DFT results

DFT (r2SCAN) run on TaAs (P63/mmc), (11-20) surface, 10.0 Å film finished: average nearest-neighbor distance ⟨d_NN⟩ = 2.553 angstrom, film thickness measured between the outermost atomic centers = 8.898 angstrom, smallest interatomic separation = 2.455 angstrom
DFT (r2SCAN) run on Cs2WBr6 (Fm-3m), (110) surface, 11.2 Å film finished: average nearest-neighbor distance ⟨d_NN⟩ = 2.801 angstrom, film thickness measured between the outermost atomic centers = 11.11 angstrom, smallest interatomic separation = 2.512 angstrom